{"formula": "hydroxylated monoclinic HfO2(-111), with 2.3 terminal OH and 2.3 bridging OH per nm²", "xc": "HSE06 ΔSCF on r²SCAN+rVV10 geometries", "remark": "its lab check passed, but had no case like this; its calibration, in a metal, may not carry over", "core-level Hf 4f7/2 binding energy (interior line, about 5 Å deep, from the vacuum level, calibrated to one measured line) [eV]": 21.31}